Simulation summary

| formula | space group | case | functional | remark | specific surface energy [J/m2] |
|---|---|---|---|---|---|
| LiPoO2Br | P21/m | (001) surface, 14.3 Å film | DFT (r2SCAN) | - | 0.83 |
| monoclinic Au-Zn-Al compound Au5Zn2Al2 | #12 | (001) face, 20.7-Å-thick slab | r2SCAN+SOC | doubtful: it includes the strain energy of another functional's geometry | 0.69 |
| cubic Fr3IrF6 (francium iridium fluoride) | #225 | (110) face, 10.2-Å-thick slab | r2SCAN+D3(BJ) | - | 0.35 |
| monoclinic Ca2WO5 (calcium tungsten oxide) | #5 | (001) face, 5.4-Å-thick slab | SevenNet-0 (machine-learned potential) | - | 0.64 |